compound; case; theory; remark; apparent activation energy relative to the separated reactants [eV]; ΔE‡ (from the adsorbed state) [eV]
amorphous SiO2 surface bearing 4.1 OH groups per nm²; "reaction O-[C5H13O2Si]* + HfCp(NMe2)3 → O-Hf(C5H5)(NMe2)2* + [C5H13O2Si]NMe2 (HfCp(NMe2)3 = (cyclopentadienyl)tris(dimethylamido)hafnium) at a full inhibitor layer of trimethoxy(propyl)silane (bound by Si(nPr)(OMe)3 + H* → SiC5H13O2* + CH4O; 2.8 per nm²), less one molecule per cell,, A = 1.45 nm² per cell"; optB88-vdW//r2SCAN+rVV10; "not checked against measurements; an unconfirmed saddle; one patch of a glass that a learned potential made; the slab has a lower form"; 1.32; 2.61